According to MACE-MPA-0 (machine-learned potential), CoCu2Al2 (space group Imm2) has an isotropic shear modulus μ (Hill approximation) of 44.46 GPa and a VRH Young's modulus of 119.0 GPa.

At the r2SCAN+D3(BJ) level, rhombohedral InGaSe2 (space group R3m) shows an isotropic shear modulus μ (Hill approximation) of 19.86 GPa, a VRH Young's modulus of 49.39 GPa, a C11 of 83.48 GPa, a C12 of 24.99 GPa and a C13 of 11.97 GPa.

At the MACE-MPA-0 (machine-learned potential) level, cubic TiCrCo4 (space group F-43m) shows an isotropic shear modulus μ (Hill approximation) of 76.13 GPa, a VRH Young's modulus of 200.5 GPa, a C11 of 264.8 GPa, a C12 of 141.0 GPa, a C44 of 87.41 GPa and a Voigt-Reuss-Hill Poisson ratio ν_VRH of 0.317.

At the PET-OMat-S (machine-learned potential) level, monoclinic HfGe4SiN8 (space group C2/m) shows an isotropic shear modulus μ (Hill approximation) of 143.6 GPa and a VRH Young's modulus of 348.2 GPa.